crystal; space group; method; remark; net spin moment [μB per atom]
B-Ta₂O₅; -; r2SCAN+rVV10; -; 0.00
YW2O6; C2/m; r2SCAN+U; -; 0.00
MgScN; #129; DFT (r2SCAN); -; 0.00
Bi₂Se₃; #12; r2SCAN+D4; -; 0.00
BaOs₂O₆; #225; DFT (r2SCAN); -; 0.00
Ni₈Pd; #139; DFT (r2SCAN); -; 0.71
Ga₇C; #8; DFT (r2SCAN); -; 0.00
ZnMoO₃; #15; r2SCAN+U; the magnetic order is undecided; 0.40
Tb₂Tc₂O₇; #227; DFT (r2SCAN); 4f moments left out; 0.00
Li₂InAlGe₂; #115; DFT (r2SCAN); -; 0.00
CuRuO₅; #2; r2SCAN+rVV10; -; 0.23
Sc3AlN4; P3m1; DFT (r2SCAN); the magnetic order is undecided; 0.01
Ca₃La₂N₄; #164; DFT (r2SCAN); -; 0.00
Zn₂In₂NbN₅; #1; DFT (r2SCAN); -; 0.00
Y₂Mg₃P₄; #10; r2SCAN+rVV10; -; 0.00
Yb₂MoN₄; #139; DFT (r2SCAN); -; 0.00
ZnMnO₂; #8; r2SCAN+U; -; 0.00
Co₂OBr₂; #70; r2SCAN+rVV10; -; 0.00
AlBSF₄; #69; r2SCAN+rVV10; -; 0.00
Ni₃Fe₈TeO₁₈; #7; r2SCAN+U; -; 0.00
GaHfF₇; #4; r2SCAN+rVV10; -; 0.00
MnCo₄Al₃; #229; DFT (r2SCAN); -; 0.54
Mn₃FeB₂; #42; DFT (r2SCAN); -; 0.00
CaSi₂Sb; #12; DFT (r2SCAN); -; 0.00
CsAgCoF₆; #2; r2SCAN+U; -; 0.00
Mn₃CoNi₄; #12; DFT (r2SCAN); -; 0.89
Pt9Si; Cmcm; DFT (r2SCAN); -; 0.00
Sr₂Y₂S₅; #11; DFT (r2SCAN); -; 0.00
YSAG (Y₃Sc₂Al₃O₁₂); -; DFT (r2SCAN); -; 0.00
La2FeGa6; Fm-3m; DFT-PBEsol; -; 0.22
In₂AlAsP₂; #119; r2SCAN+rVV10; -; 0.00
Y₇Ge; #225; DFT (r2SCAN); -; 0.10